First-principles data

Calculations on S-doped Cu with r²SCAN yield a stacking-fault energy slope of -9.20 mJ/m² per at.%, a SFE of the solute-free matrix of 51.1 mJ/m² and a volume change per solute atom of 3.91 Å3.

Calculations on P41212 TeO2(100) on P-3m1 Mg3Sb2(0001) with r2SCAN+rVV10 with HSE06 band edges yield a ΔE_v (TeO2 relative to Mg3Sb2) of -3.32 eV and a ΔE_c (TeO2 relative to Mg3Sb2) of 0.290 eV.

Calculations on the Ru(0001)/KNO3(11-20) interface with r2SCAN+rVV10 yield a minimum atom–atom distance between film and substrate of 2.15 Å and an interfacial dipole shift of 2.00 eV.

With r2SCAN+rVV10 with HSE06 band edges, we obtain for monolayer PtSe2 on Ta(100) (remark: the sheet didn't stay whole; this method failed a lab check: a barrier's change between two contacts, against spectra) a Schottky barrier height for electrons of 1.60 eV and a Schottky barrier height for holes of 0.137 eV.

Calculations on KBiS2(10-14)/cubic CdSe(110) with r2SCAN+rVV10 with HSE06 band edges yield a ΔE_v (KBiS2 relative to CdSe) of -0.0323 eV and a ΔE_c (KBiS2 relative to CdSe) of 0.270 eV.

With r2SCAN+rVV10 with HSE06 band edges, we obtain for I4/mmm In(110) on Cmcm InI(010) (remark: this method failed a lab check: a barrier's change between two metals on one substrate) a Schottky barrier height for electrons of 0.919 eV and a Schottky barrier height for holes of 0.497 eV.

Calculations on BeTe(001) contacted by PdIn with r²SCAN yield an interfacial energy of 0.818 J/m².

With r2SCAN+rVV10 with HSE06 band edges, we obtain for R-3m Ti8C5(01-12) on F-43m InP(110) (remark: this method failed a lab check: a barrier's change between two metals on one substrate) a Schottky barrier height for electrons of 0.466 eV and a Schottky barrier height for holes of 0.916 eV.

With r²SCAN, we obtain for Co2FeSi in Fm-3m an atomic volume of 11 Å^3/atom.

With r2SCAN+rVV10 with HSE06 band edges, we obtain for rhombohedral InSe(0001)/CaS(100) a ΔE_v (InSe relative to CaS) of -0.133 eV and a ΔE_c (InSe relative to CaS) of -2.40 eV.

Calculations on the MgS/ZnxMg1−xSe (x = 0.6875) interface on a (001) GaAs substrate with HSE06 with spin–orbit coupling yield a ΔE_c (Zn0.6875Mg0.3125Se relative to MgS) of -0.508 eV, a ΔE_v (MgS relative to Zn0.6875Mg0.3125Se) of -1.44 eV, a computed bandgap of MgS of 4.53 eV and a computed bandgap of Zn0.6875Mg0.3125Se of 2.59 eV.

With r2SCAN+rVV10, we obtain for P63/mmc Ti2GaN(0001) on P4/mmm TlAlF4(001) (remark: this method failed a lab check: work of separation) an interface separation energy of 0.502 J/m².